First-principles data

Calculations on C3H5NO2SZn in P212121 with r2SCAN and r2SCAN+rVV10 yield a refractive index for light polarized along the a axis of 1.785, a refractive index n_b (E ∥ b) of 1.765 and a n_c of 1.809.

With HSE06, we obtain for the silver iron chromium selenide AgFeCr4Se8 in F-43m a high-frequency relative permittivity of 11.9, a refractive index of 3.46, an optical anisotropy Δn of 0.000, a normal-incidence reflectivity from ε_∞ of 0.304 and a high-frequency polarizability α_∞ of 55.8 Å³ per formula unit.